Computed values

Crystal, Space group, Case, Method, Remark, Result
(110) Co4Pt3Pd2Ni surface, "P4/mmm, #123", d_slab = 7.5 Å, HSE, -, vacuum work function 4.64 eV
LaFeIrSi2, "I-4m2, #119", "Ca on the La site, 1/5 substitution", HSE, -, density of states within about 0.4 eV of the Fermi energy 0.337 states/eV per atom
Ba2Cu2O3, -, "(100) slab, thickness t ≈ 13 Å (ordered-cell indices), Pb substitution at the outermost Ba sites", HISS, -, calculated Eg (direct) 2.458 eV
Si6CGe5, "P1, #1", "neutral missing Ge atom (site 3 of 3), 36-atom cell, μi = μi(pure element)", HSE, doubtful: it includes the strain energy of another functional's geometry, E_form 2.79 eV
211 MAX phase Ta2AlC, -, -, WC, -, density of states within about 0.4 eV of the Fermi energy 0.323 states/eV per atom
MgAg2SiS4, I-42m, "neutral Mg-on-Si antisite, 32-atom cell", HSE, doubtful, cell spin magnetic moment 2 Bohr magnetons
NbAsSe5, -, "Ta substituting for Nb in a sheet, 1 in 4", GGA-PBEsol, -, density of states within about 0.4 eV of the Fermi energy 0.330 states/eV per atom
CuAlSSe, "Cc, #9", -, optB86b-vdW, -, calculated largest gap near EF 1.409 eV; calculated energy gap between occupied and unoccupied states 1.409 eV
Nb2Fe, "I4/mmm, #139", "neutral missing Fe atom, 27-atom host supercell, Nb-rich regime", r²SCAN, doubtful, E_form 1.98 eV
(010) LaYNiCu surface, "Amm2, #38", d_slab = 7.5 Å, r²SCAN, -, vacuum work function 3.00 eV
Co2NiAg, I4/mmm, -, r²SCAN, without LO-TO splitting, maximum zone-center phonon frequency (no LO-TO splitting) 265 cm⁻¹
(111) Fe2Rh6B surface, "Fm-3m, #225", d_slab = 13.4 Å, GGA-PBEsol, -, ⟨dNN⟩ 2.150 Å; film thickness (nucleus to nucleus) 11.14 Å; shortest interatomic distance 1.983 Å
Ga3Al4N7, R3m, "P substituting for N (site 7 of 7), 3.57% P", HSE, -, calculated largest gap near EF 2.330 eV; calculated energy gap between occupied and unoccupied states 2.330 eV
(100) BaNiAuP surface, "P4/nmm, #129", d_slab = 7.7 Å, HSE, -, vacuum work function 3.35 eV
Ca2LaIn9, P4/mmm, "Zn substituting for In (site 4 of 4), 1 in 18", r²SCAN, -, density of states within about 0.4 eV of the Fermi energy 0.458 states/eV per atom
CsCu4S3, "P4/mmm, #123", "neutral missing Cs atom, 32-atom cell, μi = μi(pure element)", r²SCAN, -, E_form 2.55 eV